Calculated properties

r²SCAN run on Bi6O8S (space group R-3) (remark: doubtful: it includes the strain energy of another functional's geometry) finished: formation energy = -1.19 eV/atom
r2SCAN+D3(BJ) run on Sn3ZrS3Se5 (space group Cm) finished: formation energy = -0.75 eV/atom
PET-OMat-S (machine-learned potential) run on NbWRh6 (space group P-3m1) finished: formation energy = -0.41 eV/atom
HSE06 run on tetragonal yttrium disilicide finished: formation energy = -0.57 eV/atom
LDA run on Fe6CoAl (space group P4/mmm) finished: formation energy = -0.09 eV/atom
SCAN run on Ag2Al2S3Te (space group C2) (remark: doubtful: it includes the strain energy of another functional's geometry) finished: formation energy = -0.77 eV/atom
HSE06 run on ZrRuCoGa (space group F-43m) (remark: doubtful: it includes the strain energy of another functional's geometry) finished: formation energy = -0.58 eV/atom
PET-OMat-S (machine-learned potential) run on ReW3S4Se4 (space group Imm2) (remark: doubtful: it includes the strain energy of another functional's geometry) finished: formation energy = -0.57 eV/atom
MS2 run on Mg3Hg2S3Te2 (space group I-4m2) (remark: doubtful: it includes the strain energy of another functional's geometry) finished: formation energy = -0.82 eV/atom
r²SCAN run on Mn2ZnGa (space group P4/mmm) finished: formation energy = -0.16 eV/atom
SevenNet-0 (machine-learned potential) run on CuPbF6 (space group P-3) (remark: doubtful: it relaxed to a cell whose proportions differ from the given one's by over 8%) finished: formation energy = -1.71 eV/atom
r²SCAN run on TaRu2 (space group P6422) finished: formation energy = -0.05 eV/atom